r2SCAN + SOC run on C10H13N5O4 (P21) finished: magnitude of the valence-band spin splitting = 0.00 meV, conduction-band spin splitting = 0.00 meV
r2SCAN + SOC run on Na2PdBr6 (P21/c) finished: magnitude of the valence-band spin splitting = 0.00 meV, k-linear spin-splitting coefficient of the valence band = 0.00 eV Å, conduction-band spin splitting = 0.00 meV, spin-splitting strength α in the conduction band = 0.00 eV Å
r2SCAN + SOC run on BaCdS2 (Pnma) finished: magnitude of the valence-band spin splitting = 0.00 meV, k-linear spin-splitting coefficient of the valence band = 0.00 eV Å, conduction-band spin splitting = 0.00 meV, spin-splitting strength α in the conduction band = 0.00 eV Å
r2SCAN + SOC run on C6H9Cl3O (P21/c) finished: magnitude of the valence-band spin splitting = 0.00 meV, k-linear spin-splitting coefficient of the valence band = 0.00 eV Å, conduction-band spin splitting = 0.00 meV, spin-splitting strength α in the conduction band = 0.00 eV Å
r2SCAN + SOC run on Cs2KLuF6 (I4/m) finished: magnitude of the valence-band spin splitting = 0.00 meV, k-linear spin-splitting coefficient of the valence band = 0.00 eV Å, conduction-band spin splitting = 0.00 meV, spin-splitting strength α in the conduction band = 0.00 eV Å
r2SCAN + SOC run on PtSnF6 (C2/m) finished: magnitude of the valence-band spin splitting = 0.00 meV, k-linear spin-splitting coefficient of the valence band = 0.00 eV Å, conduction-band spin splitting = 0.00 meV, spin-splitting strength α in the conduction band = 0.00 eV Å
r2SCAN + SOC run on Rb2NaBAs2 (C2/m) finished: magnitude of the valence-band spin splitting = 0.00 meV, k-linear spin-splitting coefficient of the valence band = 0.00 eV Å, conduction-band spin splitting = 0.00 meV, spin-splitting strength α in the conduction band = 0.00 eV Å
r2SCAN + SOC run on BiCuSe2 (Pnma) finished: magnitude of the valence-band spin splitting = 0.00 meV, k-linear spin-splitting coefficient of the valence band = 0.00 eV Å, conduction-band spin splitting = 0.00 meV, spin-splitting strength α in the conduction band = 0.00 eV Å
r2SCAN + SOC run on C3H12N12O3 (P-1) finished: magnitude of the valence-band spin splitting = 0.00 meV, k-linear spin-splitting coefficient of the valence band = 0.00 eV Å, conduction-band spin splitting = 0.00 meV, spin-splitting strength α in the conduction band = 0.00 eV Å
r2SCAN + SOC run on C24H32N4O6 (P-1) finished: magnitude of the valence-band spin splitting = 0.00 meV, k-linear spin-splitting coefficient of the valence band = 0.00 eV Å, conduction-band spin splitting = 0.00 meV, spin-splitting strength α in the conduction band = 0.00 eV Å
r2SCAN + SOC run on hexahydroborite (Ca[B(OH)4]2·2H2O) finished: magnitude of the valence-band spin splitting = 0.00 meV, k-linear spin-splitting coefficient of the valence band = 0.00 eV Å, conduction-band spin splitting = 0.00 meV, spin-splitting strength α in the conduction band = 0.00 eV Å
r2SCAN + SOC run on BiGaIr2S6 (P21/m) finished: magnitude of the valence-band spin splitting = 0.00 meV, k-linear spin-splitting coefficient of the valence band = 0.00 eV Å, conduction-band spin splitting = 0.00 meV, spin-splitting strength α in the conduction band = 0.00 eV Å
r2SCAN + SOC run on cubic thorium oxide finished: magnitude of the valence-band spin splitting = 0.00 meV, k-linear spin-splitting coefficient of the valence band = 0.00 eV Å, conduction-band spin splitting = 0.00 meV, spin-splitting strength α in the conduction band = 0.00 eV Å
r2SCAN + SOC run on C9H12O5 (P21) finished: magnitude of the valence-band spin splitting = 0.00 meV, conduction-band spin splitting = 0.00 meV
r2SCAN + SOC run on Ba2CuO2Cl (R-3m) finished: magnitude of the valence-band spin splitting = 0.00 meV, k-linear spin-splitting coefficient of the valence band = 0.00 eV Å, conduction-band spin splitting = 0.00 meV, spin-splitting strength α in the conduction band = 0.00 eV Å
r2SCAN + SOC run on SrGa2P2 (P21/c) finished: magnitude of the valence-band spin splitting = 0.00 meV, k-linear spin-splitting coefficient of the valence band = 0.00 eV Å, conduction-band spin splitting = 0.00 meV, spin-splitting strength α in the conduction band = 0.00 eV Å